Calculated properties

Formula & Case & Functional & Remark & Longitudinal surface stress along the 7.19 Å edge of the surface cell (negative if compressive) [N/m] & in-plane surface stress normal to the 7.19 Å lattice vector (positive = tensile) [N/m] & Absolute in-plane shear surface stress parallel to the 7.19 Å cell edge [N/m] \\
\hline
a free-standing (101) film of 2 cation layers cut from tetragonal (P42/nmc) ZrO2 & indexed on a 3.6 × 3.6 × 5.2 Å cell, bare & r2SCAN+rVV10 & not checked against measurements & 5.52 & 4.78 & 0.01 \\